Calculated properties

Q: What does PBEsol give for chalcopyrite ZnSnSb2?
A: The E_f is -0.02 eV per atom.

Q: What does LDA give for SrCaMgTeO6 [Cm, no. 8] (remark: doubtful: it includes the strain energy of another functional's geometry)?
A: The E_f is -2.69 eV per atom.

Task: estimate the rev-vdW-DF2 result for Pb3CdSnTe5 [R3m, no. 160].
Answer: E_f -0.44 eV per atom

Task: estimate the LDA result for MoV2S6 [R-3, no. 148] (remark: doubtful: it includes the strain energy of another functional's geometry).
Answer: E_f -0.94 eV per atom

Task: estimate the r²SCAN result for InGa2Al2N5 [Imm2, no. 44].
Answer: E_f -0.89 eV per atom

Task: estimate the LDA result for MgBi2Te4 [R-3m] (remark: doubtful: it includes the strain energy of another functional's geometry).
Answer: E_f -0.38 eV per atom

Task: estimate the PET-MAD-S 1.6 (machine-learned potential) result for Cu2In4SbAsTe4 [C222, no. 21].
Answer: E_f -0.34 eV per atom

Q: What does r²SCAN give for HfTiN [P3m1]?
A: The E_f is -1.35 eV per atom.

Task: estimate the WC result for ordered Sn0.5Ge0.5O2 [Pmmm, no. 47] (remark: doubtful: it includes the strain energy of another functional's geometry).
Answer: E_f -1.66 eV per atom

Q: What does BEEF-vdW give for La4Co3IrGe4 [I-42m] (remark: doubtful: it includes the strain energy of another functional's geometry)?
A: The E_f is -0.62 eV per atom.

Q: What does HSE06 give for InAlPAs [Pmm2] (remark: doubtful: it includes the strain energy of another functional's geometry)?
A: The E_f is -0.50 eV per atom.

Task: estimate the r²SCAN result for Ba2LuO3Cl [P4/nmm, no. 129].
Answer: E_f -3.28 eV per atom

Q: What does PET-OMAD-S (machine-learned potential) give for Ga2STe2 [Imm2]?
A: The E_f is -0.39 eV per atom.

Q: What does r2SCAN-L give for ordered Hf0.75Ti0.25N [Pmmm, no. 47]?
A: The E_f is -1.86 eV per atom.

Task: estimate the PET-OMAD-S (machine-learned potential) result for TaWN2 [Cmc21, no. 36].
Answer: E_f -0.87 eV per atom

Task: estimate the LDA result for Na3PSe4 [Pmn21, no. 31] (remark: doubtful: it includes the strain energy of another functional's geometry).
Answer: E_f -0.64 eV per atom